DFT results

Within HSE06 with spin-orbit coupling, lithium hexafluoroaurate (R-3, rhombohedral) is found to have a theoretical band gap of 4.3 eV. Within r2SCAN, WTi₂C₃ (Immm, orthorhombic) is found to have a theoretical band gap of 0.0 eV. Within HSE06, Sn₄InCs₃ (Pmn2₁, orthorhombic) is found to have a theoretical band gap of 1.1 eV. BaAg2SiSe4 (I222) was studied in DD-r2SCANH with spin-orbit coupling, where its theoretical band gap equals 1.6 eV. Measurements on BaAg2SiSe4 (tetragonal, I-42m) find a band gap of 1.83 eV.